Calculated properties

MACE-MPA-0 (machine-learned potential) gives MgB2S4 (I4/m) an elastic tensor component C44 of 26.63 GPa, an isotropic Poisson ratio (VRH) of 0.202, a longitudinal sound velocity vl (polycrystalline) of 5.840 km/s, a speed of sound (shear waves, polycrystal) of 3.570 km/s and a Debye temperature ΘD from the average sound velocity of 451.0 K.
SevenNet-0 (machine-learned potential) predicts that CuIn (P4/mmm) (remark: doubtful: it relaxed to a cell whose proportions differ from the given one's by over 8%) has an elastic tensor component C44 of 4.79 GPa and an isotropic Poisson ratio (VRH) of 0.477.
DFT (PBEsol) predicts that TiNbMo2 (Fm-3m) has an elastic tensor component C44 of 36.25 GPa, an isotropic Poisson ratio (VRH) of 0.389, a longitudinal sound velocity vl (polycrystalline) of 5.623 km/s, a speed of sound (shear waves, polycrystal) of 2.399 km/s and a Debye temperature ΘD from the average sound velocity of 321.9 K.
r2SCAN meta-GGA gives SrBa2NSb (P4/mmm) an elastic tensor component C44 of 34.90 GPa, an isotropic Poisson ratio (VRH) of 0.206, a longitudinal sound velocity vl (polycrystalline) of 4.051 km/s, a speed of sound (shear waves, polycrystal) of 2.465 km/s and a Debye temperature ΘD from the average sound velocity of 256.1 K.
PET-OMAD-S (machine-learned potential) predicts that Sr6RhSb2 (P-62m) has an elastic tensor component C44 of 21.98 GPa, an isotropic Poisson ratio (VRH) of 0.255, a longitudinal sound velocity vl (polycrystalline) of 3.424 km/s, a speed of sound (shear waves, polycrystal) of 1.964 km/s and a Debye temperature ΘD from the average sound velocity of 201.6 K.
MACE-MPA-0 (machine-learned potential) gives strontium metaniobate (SrNb2O6) (P-31m) an elastic tensor component C44 of 29.47 GPa, a highest zone-center phonon frequency of the computed cell of 709.9 1/cm, an isotropic Poisson ratio (VRH) of 0.322, a longitudinal sound velocity vl (polycrystalline) of 5.681 km/s, a speed of sound (shear waves, polycrystal) of 2.911 km/s and a Debye temperature ΘD from the average sound velocity of 393.2 K.
MACE-MPA-0 (machine-learned potential) predicts that CrPt3 (P63/mmc) has an elastic tensor component C44 of 73.10 GPa, an isotropic Poisson ratio (VRH) of 0.321, a longitudinal sound velocity vl (polycrystalline) of 4.504 km/s, a speed of sound (shear waves, polycrystal) of 2.313 km/s and a Debye temperature ΘD from the average sound velocity of 312.6 K.
PET-OMat-S (machine-learned potential) predicts that La5As4Bi (I4/mmm) has an elastic tensor component C44 of 21.89 GPa, an isotropic Poisson ratio (VRH) of 0.270, a longitudinal sound velocity vl (polycrystalline) of 4.019 km/s, a speed of sound (shear waves, polycrystal) of 2.257 km/s and a Debye temperature ΘD from the average sound velocity of 237.6 K.
PET-OMat-S (machine-learned potential) predicts that Rb2NiCl5 (I4mm) has an elastic tensor component C44 of 6.93 GPa, an isotropic Poisson ratio (VRH) of 0.276, a longitudinal sound velocity vl (polycrystalline) of 2.622 km/s, a speed of sound (shear waves, polycrystal) of 1.458 km/s and a Debye temperature ΘD from the average sound velocity of 153.9 K.
DFT (PBEsol) gives NaMgCuF6 (P312) an elastic tensor component C44 of 17.30 GPa, a largest atomic spin magnetic moment of 1.120 μB, an isotropic Poisson ratio (VRH) of 0.278, a longitudinal sound velocity vl (polycrystalline) of 4.620 km/s, a speed of sound (shear waves, polycrystal) of 2.562 km/s and a Debye temperature ΘD from the average sound velocity of 365.6 K.
PET-OMAD-S (machine-learned potential) gives Y5GeTe4 (I4/m) an elastic tensor component C44 of 12.29 GPa, an isotropic Poisson ratio (VRH) of 0.314, a longitudinal sound velocity vl (polycrystalline) of 4.067 km/s, a speed of sound (shear waves, polycrystal) of 2.119 km/s and a Debye temperature ΘD from the average sound velocity of 234.6 K.
PET-MAD-S 1.6 (machine-learned potential) predicts that La5Ag4Cu (P4/mmm) has an elastic tensor component C44 of 14.11 GPa, an isotropic Poisson ratio (VRH) of 0.424, a longitudinal sound velocity vl (polycrystalline) of 2.948 km/s, a speed of sound (shear waves, polycrystal) of 1.071 km/s and a Debye temperature ΘD from the average sound velocity of 121.5 K.
PET-OMat-S (machine-learned potential) predicts that Sc4RhCu2Ga (R-3m) has an elastic tensor component C44 of 38.36 GPa, an isotropic Poisson ratio (VRH) of 0.312, a longitudinal sound velocity vl (polycrystalline) of 5.124 km/s, a speed of sound (shear waves, polycrystal) of 2.676 km/s and a Debye temperature ΘD from the average sound velocity of 342.6 K.
PET-OMat-S (machine-learned potential) gives Ti2WC2 (R3m) an elastic tensor component C44 of 114.1 GPa and an isotropic Poisson ratio (VRH) of 0.261.
MACE-MPA-0 (machine-learned potential) predicts that BaFeRhP2 (I-4m2) has an elastic tensor component C44 of 34.18 GPa, an isotropic Poisson ratio (VRH) of 0.278, a longitudinal sound velocity vl (polycrystalline) of 4.597 km/s, a speed of sound (shear waves, polycrystal) of 2.551 km/s and a Debye temperature ΘD from the average sound velocity of 315.4 K.
PET-MAD-S 1.6 (machine-learned potential) predicts that MgLaPdSi2 (I-4m2) has an elastic tensor component C44 of 56.53 GPa, an isotropic Poisson ratio (VRH) of 0.260, a longitudinal sound velocity vl (polycrystalline) of 5.103 km/s, a speed of sound (shear waves, polycrystal) of 2.906 km/s and a Debye temperature ΘD from the average sound velocity of 357.6 K.
PET-OMAD-S (machine-learned potential) gives Y4InSnC2 (P-6m2) an elastic tensor component C44 of 35.47 GPa, an isotropic Poisson ratio (VRH) of 0.273, a longitudinal sound velocity vl (polycrystalline) of 4.565 km/s, a speed of sound (shear waves, polycrystal) of 2.551 km/s and a Debye temperature ΘD from the average sound velocity of 302.0 K.
AM05 gives NaRhS2 (P-3m1) an elastic tensor component C44 of 29.15 GPa, an isotropic Poisson ratio (VRH) of 0.281, a longitudinal sound velocity vl (polycrystalline) of 5.272 km/s, a speed of sound (shear waves, polycrystal) of 2.908 km/s and a Debye temperature ΘD from the average sound velocity of 370.0 K.
PET-MAD-S 1.6+D3(BJ) (machine-learned potential) predicts that CdZnSiGeAs4 (I-4) has an elastic tensor component C44 of 46.81 GPa, a highest zone-center phonon frequency of the computed cell of 368.2 1/cm, an energy of mixing ΔE_mix (reference states: CdZnSi2As4 and CdZnGe2As4, both in space group I-4) of 1.356 meV/atom, an isotropic Poisson ratio (VRH) of 0.276, a longitudinal sound velocity vl (polycrystalline) of 4.668 km/s and a speed of sound (shear waves, polycrystal) of 2.595 km/s.
MACE-MPA-0 (machine-learned potential) gives In3GaPSb3 (R3m) an elastic tensor component C44 of 17.00 GPa, an isotropic Poisson ratio (VRH) of 0.311, a Vickers hardness predicted by an empirical model of 3.038 GPa, a longitudinal sound velocity vl (polycrystalline) of 3.734 km/s, a speed of sound (shear waves, polycrystal) of 1.955 km/s and a Debye temperature ΘD from the average sound velocity of 205.2 K.
MACE-MPA-0 (machine-learned potential) predicts that BaCu2P2 (I4/mmm) has an elastic tensor component C44 of 30.40 GPa, an isotropic Poisson ratio (VRH) of 0.292, a longitudinal sound velocity vl (polycrystalline) of 4.148 km/s, a speed of sound (shear waves, polycrystal) of 2.248 km/s and a Debye temperature ΘD from the average sound velocity of 276.5 K.
MACE-MPA-0 (machine-learned potential) gives Zn3S2Te (P63mc) an elastic tensor component C44 of 18.16 GPa, an isotropic Poisson ratio (VRH) of 0.319, a longitudinal sound velocity vl (polycrystalline) of 4.189 km/s, a speed of sound (shear waves, polycrystal) of 2.161 km/s and a Debye temperature ΘD from the average sound velocity of 252.9 K.
PET-MAD-S 1.6 (machine-learned potential) predicts that PtAl4Ge (P4/mmm) has an elastic tensor component C44 of 61.19 GPa, an isotropic Poisson ratio (VRH) of 0.281, a longitudinal sound velocity vl (polycrystalline) of 5.276 km/s, a speed of sound (shear waves, polycrystal) of 2.913 km/s and a Debye temperature ΘD from the average sound velocity of 371.2 K.
PET-OMAD-S (machine-learned potential) gives Ti2ZrMoC4 (R3m) an elastic tensor component C44 of 186.4 GPa, an isotropic Poisson ratio (VRH) of 0.234, a longitudinal sound velocity vl (polycrystalline) of 8.551 km/s, a speed of sound (shear waves, polycrystal) of 5.039 km/s and a Debye temperature ΘD from the average sound velocity of 756.9 K.